{"formula": "CdHfO₃ (cadmium hafnate)", "sg": "C2/m", "xc": "revPBE", "formation energy [eV per atom]": -2.4}
{"formula": "magnesium cadmium zinc oxide (MgCdZn₆O₈)", "sg": "Cm", "xc": "PBE+D3", "remark": "doubtful: it includes the strain energy of another functional's geometry", "formation energy [eV per atom]": -1.6}
{"formula": "TiNbGe2Si2", "sg": "C2", "xc": "DFT-PBEsol", "formation energy [eV per atom]": -0.6}
{"formula": "Sn₂Ge₂SeTe₃", "sg": "Cm", "xc": "PET-OMat-S (machine-learned potential)", "formation energy [eV per atom]": -0.2}